Computed values

formula  symmetry  system  theory  remark  result
W on Mo's site beside an adatom of H in free-standing monolayer 2H-MoTe2  -  -  rev-vdW-DF2  the same atoms are lower as another defect; not checked against measurements  binding energy for neutral defects (positive = bound) -0.01 eV
wurtzite gallium mononitride  P63mc, #186  Mn_Ga-V_N pair, net spin 3 μB at charge +2 and 4 μB at charge +1  HSE06  such energies were too low in their lab check  vertical emission energy for radiative electron capture at charge state +2 1.82 eV; vertical optical transition energy for hole ionization at q = +2 1.39 eV
amorphous ZnSnO3  -  reaction Sn-O + HF → Sn-F + H-O of one molecule with one Sn-O bond, at one 2.05 Å bond picked for a low transition state, with the attacked Sn bonded to 6 O, and the leaving O to 3 Sn at angles of 109° and 144° to the bond  r2SCAN+rVV10  this method missed its lab check on reaction energies; a learned potential made the glass; other bonds change too; the search is unsure in glasses with a metal; the attacked bond doesn't fully break; the energy may include a settling of the glass  ΔG of reaction at 25 °C, 1 bar per gas 0.36 eV; ΔG of reaction at 400 °C, 1 bar per gas 0.93 eV; ΔG of reaction at 900 °C, 1 bar per gas 1.67 eV
a-InGaZnO (In:Ga:Zn = 1:1:4)  -  O atom (bonded to 1 In, 1 Ga and 2 Zn; 2.82 Å from the defect) at an O vacancy with one H 2.1 Å away (charge -1; as H on metal; the missing O was bonded to 1 Ga and 2 Zn; the metals nearest to the vacant site are Ga at 1.5 Å, Zn at 1.6 Å, Zn at 1.9 Å, Ga at 3.3 Å and Zn at 3.4 Å)  r2SCAN  not checked against measurements; a learned potential made the glass; it may ionize in a larger cell; metals trap two of the electrons, and in HSE06 such forms are almost never as stable as charge +1; without the cell's charged background, about 0.2 eV higher per unit of positive charge; with the core hole its sign may differ  initial-state O 1s core-level shift (CLS) from the mean O binding energy in the defect-free film 0.50 eV; initial-state ΔBE(O 1s) vs. the same atom without the defect -0.24 eV
wurtzite aluminium nitride  P63mc, #186  Cd_Al center, charge +1, spin 1, about C1 symmetry, nucleus: Al with 4 N at 1.88 to 1.89 Å, 3.81 Å from the atom with the most spin  PBEsol on HSE06 geometries  rough, as it's sensitive to the k-mesh; the isotropic part lacks core polarization  isotropic component of the aluminum-27 hyperfine interaction -6.40 MHz; b(²⁷Al) = (A∥ − A_iso)/2 0.83 MHz
bilayer of BiTeI (I-Bi-Te from the bottom) on BiTeI (Te-Bi-I from the bottom) in AbC AcB stacking  -  sites lettered from the bottom, anions in capitals  HSE06-D3(BJ) on r2SCAN+rVV10 geometries  not checked against measurements  change in electrostatic potential from the bottom vacuum to the top vacuum 3.8 mV
amorphous SiCN:H dielectric whose H atomic fraction is 21% (represented by Si46N32C26H28)  -  reaction Si-N + HCl → Si-Cl + H-N of one molecule with one Si-N bond, at one 1.71 Å bond picked for a low transition state and as typical, with the attacked Si bonded to 1 H and 3 N, and the leaving N to 1 H and 2 Si at angles of 92° and 131° to the bond  PBE0-D3(BJ) on r2SCAN+rVV10 geometries  the glass is a bond-switching model; this glass's gap and easiest reactions may be those of defects  calculated HOMO–LUMO gap at Γ of the initial molecule-free cell 3.19 eV; calculated Γ–Γ gap of the periodic cell at the reactant-complex geometry 3.22 eV
amorphous oxide of Ga and Zn in the atomic ratio 5:1  -  Ga atom (with a share of the trapped electrons; neighbours O at 1.90, 1.90 and 1.96 Å; nearest metal Ga at 2.64 Å; 1.52 Å from the defect) at an O vacancy (charge 0; the missing O was bonded to 3 Ga; nearest metals Ga at 1.5 Å, Ga at 1.8 Å, Ga at 2.4 Å, Zn at 3.2 Å and Ga at 3.5 Å)  LAK ΔSCF on r2SCAN geometries  not checked against measurements; a learned potential made the glass  ΔBE(Ga 2p) relative to the Ga mean in the defect-free film -0.26 eV